According to optB86b-vdW, Cs3KAg2SbAs in Pm has a formation energy from the elements of -0.43 eV/atom.

According to MACE-MPA-0 (machine-learned potential), a neutral Ba-site vacancy (V_Ba) in Ba4ScNb3O12 in Im-3m (40-atom cell, chemical potentials of the pure elements) has a formation energy of 2.58 eV.

According to HSE06 hybrid DFT, substitutional Cd on the Ta site (Cd_Ta) (4-fold site) in pentatantalum trisilicide (Ta5Si3) in Fmmm (site fraction 1/20) (remark: doubtful: it includes the strain energy of another functional's geometry) has a substitution energy of 3.66 eV.

At the r2SCAN meta-GGA level, substitutional Fe on the Rh site (Fe_Rh) (next to 2 Cu, 6 Mg and 6 Rh) in Mg5Rh6Cu in C2/m (site fraction 1/12) shows a lattice parameter a of 7.520 Å, a b-axis length of 13.04 Å, a c-axis lattice parameter of 4.324 Å, a mean dopant–neighbour distance over the 14 closest atoms of 2.832 Å and a change in average atomic volume of 0.657 %.

At the MACE-MPA-0 (machine-learned potential) level, substitutional I on the Se site (I_Se) (next to 3 In) in In4SnSe8 in R3m (site fraction 1/16) shows a substitution energy of -0.43 eV.

At the r2SCAN meta-GGA level, substitutional Pt on the Pd site (Pt_Pd) (site 4 of 4) in Sc2Pd9Te in P4/mmm (2.78% Pt substitution) shows an electronic DOS in a window of about ±0.4 eV centered on the Fermi energy of 0.597 states/eV per atom.

At the DFT (PBEsol) level, a thin film exposing the (010) face of Ba4Ag2N (slab thickness of about 12 Å, indexed in the ordered cell, Ba atoms nearest the surface replaced with Ca) shows an electronic DOS in a window of about ±0.2 eV centered on the Fermi energy of 0.834 states/eV per atom.

At the HSE06 hybrid DFT level, a neutral Cs-site vacancy (V_Cs) (site 1 of 3) in ordered Cs1.5K0.5S in P-4m2 (24 atoms per supercell) shows a total spin moment per cell of 1 Bohr magnetons and a largest on-site spin moment of 0.096 Bohr magnetons.

At the PET-OMAD-S (machine-learned potential) level, a (100)-oriented Zn2NBr surface in Pna2_1 (film 15.5 angstroms in thickness) shows a surface energy σ of 0.64 J/m².

At the vdW-DF-C09 level, a (11-20)-oriented AgCuZn2 surface in R-3m (film 5.5 angstroms in thickness) (remark: doubtful) shows an electronic DOS in a window of about ±0.2 eV centered on the Fermi energy of 0.325 states/eV per atom.

At the r2SCAN meta-GGA level, a neutral Ru interstitial in Nb8RuAl3C4 in Imm2 (32-atom cell) shows a largest host-atom relaxation distance of 1.723 Å.

At the DFT (PBEsol) level, Rh3NiPt3 in Cmcm shows a net magnetic moment μ of 0.18 μ_B/atom.